First-principles data

Rh(CH3NC(CH3)NCH2) adsorbed on Al/Rh-terminated RhAl(110); rev-vdW-DF2; shortest interfacial Rh–Al bond, adsorbate Rh to surface Al: 2.37 angstrom; shortest Rh(adsorbate)–Rh(surface) bond length: 2.76 angstrom; shortest interfacial N–Rh bond, adsorbate N to surface Rh: 2.13 angstrom; shortest interfacial N–Al bond, adsorbate N to surface Al: 1.95 angstrom; intra-adsorbate Rh–C bond length: 2.06 angstrom; max. C-N bond length (adsorbate): 1.46 angstrom